When ordered In1.5Al0.5Se3 (space group R3) is calculated with hybrid DFT (HSE06), the E_form is -0.65 eV per atom.
We ran hybrid DFT (HSE06) on CaRhGa (space group P4/nmm) and found that its E_form is -0.82 eV per atom.